Computed values

Al,Ti-codoped m-ZrO2 (P21/c), 12.5% Al and 6.25% Ti per cation site, compensating V_O on 3.12% of O sites, fully relaxed Zr26Al4Ti2O62 supercell, one special quasi-random structure by HSE06 on r²SCAN+rVV10 geometries (remark: not checked against measurements) -> highest filled level relative to the polar Pca21 phase's (aligned at the anions) 0.05 eV, lowest empty level relative to the polar Pca21 phase's (aligned at the anions) 0.20 eV
Gd,Ce-codoped m-Hf0.5Zr0.5O2 (P21/c), 12.5% Gd and 6.25% Ce per cation site, compensating V_O on 3.12% of O sites, fully relaxed Hf13Zr13Gd4Ce2O62 supercell, one special quasi-random structure by HSE06 on r²SCAN+rVV10 geometries (remark: not checked against measurements; the polar phase is strongly distorted; a more distorted form of the stress-free polar phase is lower; 4f levels left out) -> highest filled level relative to the polar Pca21 phase's (aligned at the anions) -0.06 eV, lowest empty level relative to the polar Pca21 phase's (aligned at the anions) -0.50 eV
Nb,N-codoped t-Hf0.5Zr0.5O2 (P42/nmc) with 12.5% Nb on the cation sublattice and 6.25% N on the anion sublattice, fully relaxed Hf14Zr14Nb4O60N4 supercell, one special quasi-random structure by HSE06 on r²SCAN+rVV10 geometries (remark: not checked against measurements) -> highest filled level relative to the polar Pca21 phase's (aligned at the anions) -0.16 eV, lowest empty level relative to the polar Pca21 phase's (aligned at the anions) 0.33 eV
antipolar orthorhombic (Pbca) ZrO2 with Ge on 12.5% of the cation sites, with the dopants clustered on neighbouring sites, fully relaxed Zr28Ge4O64 supercell by HSE06 on r²SCAN+rVV10 geometries (remark: not checked against measurements) -> highest filled level relative to the polar Pca21 phase's (aligned at the anions) 0.17 eV, lowest empty level relative to the polar Pca21 phase's (aligned at the anions) -0.12 eV
Hf0.5Zr0.5O2:Sn (6.25 cat%) in the monoclinic P21/c phase, fully relaxed Hf15Zr15Sn2O64 supercell, one special quasi-random structure by HSE06 on r²SCAN+rVV10 geometries (remark: not checked against measurements) -> highest filled level relative to the polar Pca21 phase's (aligned at the anions) 0.03 eV, lowest empty level relative to the polar Pca21 phase's (aligned at the anions) -0.19 eV
antipolar orthorhombic (Pbca) ZrO2 with In on 12.5% of the cation sites and Nb on 12.5% of the cation sites, stress-free, one quasi-random Zr24In4Nb4O64 cell by HSE06 on r²SCAN+rVV10 geometries (remark: not checked against measurements) -> highest filled level relative to the polar Pca21 phase's (aligned at the anions) -0.04 eV, lowest empty level relative to the polar Pca21 phase's (aligned at the anions) -0.10 eV
t-phase (P42/nmc) HfO2 with La and Sc dopants on 3.12% and 3.12% of the cation sites and compensating vacancies on 1.56% of the O sublattice, fully relaxed Hf30LaScO63 supercell, one special quasi-random structure by HSE06 on r²SCAN+rVV10 geometries (remark: not checked against measurements; the tetragonal cell is distorted, and is tetragonal only on average) -> highest filled level relative to the polar Pca21 phase's (aligned at the anions) -0.06 eV, lowest empty level relative to the polar Pca21 phase's (aligned at the anions) 0.83 eV
antipolar orthorhombic (Pbca) Hf0.5Zr0.5O2 with Ga on 6.25% of the cation sites and F on 3.12% of the anion sites, stress-free, one quasi-random Hf15Zr15Ga2O62F2 cell by HSE06 on r²SCAN+rVV10 geometries (remark: not checked against measurements) -> highest filled level relative to the polar Pca21 phase's (aligned at the anions) 0.04 eV, lowest empty level relative to the polar Pca21 phase's (aligned at the anions) -0.22 eV